Computed values

crystal  symmetry  case  theory  remark  result
BaSi (barium monosilicide)  Cmcm  -  WC  doubtful  ⟨vF⟩ 3.207 10⁵ m/s
MoCu  P21/m  on the lattice of MoAg  DFT (LDA)  doubtful  ⟨vF⟩ 4.138 10⁵ m/s
Lu2PdAg  P4/mmm  -  HSE03  doubtful  ⟨vF⟩ 7.630 10⁵ m/s
barium silver carbide (BaAgC₂)  P4/mmm  -  DFT-HSE06  doubtful  ⟨vF⟩ 2.531 10⁵ m/s
intermetallic Ba₃Ca  P4/mmm  -  r2SCAN-L  doubtful  ⟨vF⟩ 1.836 10⁵ m/s
La2CdSi  Pmmm  -  DFT-r2SCAN  doubtful  ⟨vF⟩ 2.931 10⁵ m/s
intermetallic MgSn  P6̄m2  -  MS2  doubtful  ⟨vF⟩ 12.89 10⁵ m/s
intermetallic MgAu₂Sn  P4/mmm  -  DFT-PBEsol  doubtful  ⟨vF⟩ 11.54 10⁵ m/s
intermetallic CaLa₃  P6̄m2  with the lattice vectors of CaY₃  DFT-HSE06  doubtful  ⟨vF⟩ 2.397 10⁵ m/s
HfAgGa2  P4/mmm  on the lattice of NbAgGa2  vdW-DF3-opt1  doubtful  ⟨vF⟩ 7.044 10⁵ m/s
NiAl₃ (nickel trialuminide)  Pmmm  -  SG4  doubtful  ⟨vF⟩ 7.251 10⁵ m/s
intermetallic Hf₂PdIr  Fm3̄m  with the lattice vectors of Hf₂MnIr  DFT-HSE06  doubtful  ⟨vF⟩ 5.888 10⁵ m/s
intermetallic Zr₂AgAl  P4/mmm  uniaxial [110] strain of +1.5%  DFT (LDA)  -  ⟨vF⟩ 3.752 10⁵ m/s; strain energy 1.346 meV per atom; axial stress under uniaxial loading (tensile positive) 1.675 GPa
indium germanide (InGe)  Fd3̄m  -  TM  doubtful  ⟨vF⟩ 10.53 10⁵ m/s
Ge1 Mo2 Si1  Amm2  -  DFT-r2SCAN  doubtful  ⟨vF⟩ 3.488 10⁵ m/s
W2RuPt  P4/mmm  -  DFT (LDA)  -  ⟨vF⟩ 6.445 10⁵ m/s